Within DFT-HSE06, the (10-10) surface plane of trigonal Co2 Ga2 Ge1 (space group No. 164) (6.8 Å thick layer) (remark: doubtful: it includes the strain energy of another functional's geometry) is found to have a surface energy per unit area of 1.8 J/m2.